First-principles data

Fe2Pt3Al in Pmmm | DFT (r2SCAN) | maximum magnetic moment on an individual atom: 3.21 Bohr magnetons | volume magnetization μ_0M: 0.96 T | magnitude of the spin polarisation of the Fermi-level density of states: 39 % | energy change from FM to the most stable non-FM ordering: 23 meV per magnetic atom
La4Mg7Ge6 (lanthanum magnesium germanide) in C2/m | DFT (r2SCAN) | maximum magnetic moment on an individual atom: 0.13 Bohr magnetons | volume magnetization μ_0M: 0.03 T | magnitude of the spin polarisation of the Fermi-level density of states: 26 %
AlTi2Se4 in P21/m | r2SCAN+rVV10 (remark: the magnetic order is undecided) | maximum magnetic moment on an individual atom: 1.06 Bohr magnetons | volume magnetization μ_0M: 0.10 T | magnitude of the spin polarisation of the Fermi-level density of states: 10 % | energy change from FM to the most stable non-FM ordering: -8 meV per magnetic atom
Rb2LaCo4Ge4 (rubidium lanthanum cobalt germanide) in I4/mmm | r2SCAN+rVV10 | maximum magnetic moment on an individual atom: 1.25 Bohr magnetons | volume magnetization μ_0M: 0.00 T | magnitude of the spin polarisation of the Fermi-level density of states: 0.00 % | energy change from FM to the most stable non-FM ordering: -37.4 meV per magnetic atom
Fe2WAl intermetallic in Fm-3m | DFT (r2SCAN) | maximum magnetic moment on an individual atom: 1.86 Bohr magnetons | volume magnetization μ_0M: 0.00 T | magnitude of the spin polarisation of the Fermi-level density of states: 0.00 % | energy change from FM to the most stable non-FM ordering: -180 meV per magnetic atom
CrAsO3 in Pnma | r2SCAN+U | maximum magnetic moment on an individual atom: 2.50 Bohr magnetons | volume magnetization μ_0M: 0.00 T | energy change from FM to the most stable non-FM ordering: -2 meV per magnetic atom
HoNi6Pt24Pb intermetallic in P4/mmm | DFT (r2SCAN) (remark: 4f moments left out; the magnetic order is undecided) | maximum magnetic moment on an individual atom: 1.23 Bohr magnetons | volume magnetization μ_0M: 0.27 T | magnitude of the spin polarisation of the Fermi-level density of states: 4 %
CoMn2O4 (cobalt manganese oxide) in I41/amd | r2SCAN+U (remark: the magnetic order is undecided) | maximum magnetic moment on an individual atom: 3.33 Bohr magnetons | volume magnetization μ_0M: 0.00 T | energy change from FM to the most stable non-FM ordering: -57 meV per magnetic atom; vs experimental value: CoMn2O4 (spinel): saturation moment per atom = 0.014 μB (4 K)